Q: What does r2SCAN give for Pt2AuZn6 [C2/m]?
A: The volume is 14.4 Å3/atom.

Q: What does r2SCAN give for Hf₂ZrC₂N [P3̄m1]?
A: The electronic DOS in a window of about ±0.4 eV centered on the Fermi energy is 0.150 states/eV per atom.

Q: What does r2SCAN+rVV10 give for a Ru substitutional on Fe (RuFe) in FeCo₂ [P3̄m1] (1 in 12)?
A: The electronic DOS in a window of about ±0.4 eV centered on the Fermi energy is 0.745 states/eV per atom, the spin polarisation in the vicinity of the Fermi level is -63.30 %, the total magnetic moment per cell is 78.75 Bohr magnetons and the maximum local spin moment is 3.023 Bohr magnetons.

Task: estimate the r2SCAN result for Pd₂AuSn [P4/mmm].
Answer: electronic DOS in a window of about ±0.4 eV centered on the Fermi energy 0.473 states/eV per atom

Q: What does r2SCAN give for the (0 0 1) La₂WN₄ surface [Fddd] (16.4 Å film)?
A: The theoretical bandgap is 1.60 eV.

Task: estimate the r2SCAN result for the (100) surface of Ti3Ga [Pmmn] (6.9 Å film).
Answer: workfunction 4.34 eV

Q: What does PBEsol give for a (10-10) film of CrGe (about 12 Å thick, with Pb for the outermost Ge)?
A: The theoretical bandgap is 0.00 eV.

Task: estimate the HSE03 result for Sb2SSe2 [R3m].
Answer: conduction-band effective mass 0.19 m₀

Q: What does PET-MAD-S 1.6 (machine-learned potential) give for Ag₄Al₅ [P1̄]?
A: The lowest zone-center optical phonon frequency (negative if imaginary) is 67.89 1/cm.

Task: estimate the TM result for the (101̄0) Ti₃Co₂Al₃ surface [P6̄2m] (5.8 Å film) (remark: doubtful: it includes the strain energy of another functional's geometry).
Answer: surface formation energy 2.84 J/m²

Q: What does HSE06 give for the (1 1 0) MgLa₂Zn surface [P4/mmm] (5.3 Å film)?
A: The electronic DOS in a window of about ±0.2 eV centered on the Fermi energy is 0.612 states/eV per atom.

Q: What does PBEsol+DMFT give for a neutral Al-on-Cu antisite defect (AlCu) in Ru₂CuAl₃ [P4/mmm] (24-atom cell)?
A: The maximum PM-phase persistent d-shell moment is 0.056 Bohr magnetons and the maximum short-time (τ = 0) d-shell moment is 1.367 Bohr magnetons.